rhombohedral C₂N₃Nb₅ (R3̄m) | GGA-PBE | minimum optical phonon frequency ω_min at the Γ point (imaginary modes negative): 90.15 cm⁻¹
h-BN, under uniaxial strain of +0.5% in the [11̄00] direction | rev-vdW-DF2 | unit-cell parameter c: 6.549 Å | ρ: 2.298 g cm⁻³ | mean nearest-neighbor separation: 1.451 Å | distance from nitrogen to the closest atom in its first coordination shell: 1.451 Å | longest N–X distance (X = first-shell neighbor): 1.455 Å | mean ε_trans: -0.042 % [lab value: unstrained BN (hexagonal, P63/mmc): density 2.27 g/cm³ (theoretical density); unstrained BN (hexagonal, graphite-like, P63/mmc): a = 2.504, c = 6.674 Å]
trigonal cobalt vanadium oxide (Co₄V₂O₉) (P3̄c1) | PBE+U | net spin moment: 0.00 Bohr magnetons per atom
tetragonal hafnium zirconium oxide (HfZrO₄) (P4̄m2), [110] axis strained by +3%, remaining dimensions unchanged | GGA-PBE | calculated energy band gap: 3.97 eV
ScGaAl2O6 (R3) | GGA-PBEsol | V/N: 9.6 A^3/atom
YCuTe2 (P3m1), +2.4% biaxial strain in the (10-10) plane | LDA | strain energy: 9.542 meV per atom | average in-plane stress (tensile positive): 2.352 GPa
tetragonal Pb₅SSe₄ (I4/mmm), -0.75% (110) biaxial strain | GGA-PBEsol | a: 4.276 Å | unit-cell parameter c: 30.09 Å | ρ: 8.354 g cm⁻³ | mean nearest-neighbor separation: 2.984 Å | distance from lead to the closest atom in its first coordination shell: 2.935 Å | longest Pb–X distance (X = first-shell neighbor): 3.053 Å
tetragonal zinc tin antimonide (ZnSnSb₂) (I4̄2d), +1.2% (001) biaxial strain | GGA-PBEsol | a: 6.352 Å | unit-cell parameter c: 12.46 Å | ρ: 5.650 g cm⁻³ | mean nearest-neighbor separation: 2.687 Å | distance from antimony to the closest atom in its first coordination shell: 2.637 Å | longest Sb–X distance (X = first-shell neighbor): 2.836 Å [lab value: unstrained ZnSnSb2 (chalcopyrite, I-42d): a = 6.28, c = 12.56 Å, density 5.752 g/cm³ (X-ray)]
SeTeV, sheet | GGA-PBE | near-Fermi-level density of states (DOS, window half-width ≈ 0.2 eV): 0.548 states/eV per atom | DOS spin polarization near EF: -53.50 % | largest single-site spin moment (m_max): 0.775 μ_B
tantalum tin selenide (TaSnSe₄), sheet | LDA | a: 3.558 Å | lattice constant b: 6.719 Å | mean nearest-neighbor separation: 2.593 Å | vertical distance between the top and bottom atoms: 3.113 Å
MgHg3S4 (Pm) | GGA-PBEsol | ΔEf: -0.48 eV per atom
monoclinic GeO₈Ti₃ (C2) | GGA-PBE | average distance from the Ti site to its 4 nearest neighbors: 1.815 Å